HSE06 on r2SCAN geometries predicts that Al on Si's site at the C core of the 30° Shockley partial in SiC (F-43m) (Burgers vector 1/6⟨112⟩, line along ⟨110⟩, glide plane (111), core structure: glide set, with its core atoms paired along the line, one defect per 12.3 Å of line) (remark: the same calculation in r2SCAN missed its lab check in Si) has a defect–dislocation binding energy at EF = EV + 0.53 eV, positive for attraction of 0.42 eV and a defect–dislocation binding energy at EF = EV + 2.23 eV, positive for attraction of 0.42 eV.